Calculated properties

C$_4$H$_7$N$_7$O$_4$ (space group P$\bar{1}$) by r2SCAN+rVV10 -> N 2p PDOS per atom integrated over occupied states 3.0, occupied N 2p band center relative to the valence band maximum -5.61 eV